{"formula": "CaBi2ZrO6", "sg": "R3", "case": "neutral Bi vacancy (site 1 of 2), 30-atom cell", "xc": "B1WC", "calculated largest spacing between adjacent energy levels near the Fermi level [eV]": 1.724, "calculated HOMO-LUMO energy gap ΔEHL [eV]": 1.248, "total spin moment ms of the cell [μB]": 1, "highest spin moment of any atom [μB]": 0.297}
{"formula": "B₄CO₄", "case": "(110)-oriented film, about 12 Å thick, orientation given in the ordered crystal's axes, with sulfur in place of the outermost oxygen", "xc": "MVS", "valence band maximum below the vacuum level [eV]": 6.66}